DFT results

PBEsol gives perovskite-type SrTiO3 in which barium replaces 3 of the strontium atoms in 4 formula units (lowest arrangement found, (111) film at +2% biaxial strain, space group Pm) (remark: not checked against measurements; for one orientation of the dopants) a strain energy relative to the unstrained cell of 43.1 meV per formula unit and an average in-plane stress σ_avg (> 0 for tension) of 5.3 GPa.
r²SCAN-D4//ωB97X-D3(BJ) predicts that the gas-phase dissociative electron attachment e⁻ + SnMeBr3 → SnMeBr2 + Br⁻ (remark: not checked against measurements) has a thermodynamic threshold energy at 0 K of -0.18 eV.